Computed values

BaRhAl (Pnma) by r²SCAN => mean Bader basin volume (Ba) 28.2 Å³, mean Bader basin volume (Rh) 35.3 Å³, mean Bader basin volume (Al) 13.9 Å³
tetragonal BiOCl (P4/nmm) by r²SCAN+rVV10 => mean Bader basin volume (Bi) 18.0 Å³, mean Bader basin volume (O) 11.8 Å³, mean Bader basin volume (Cl) 26.0 Å³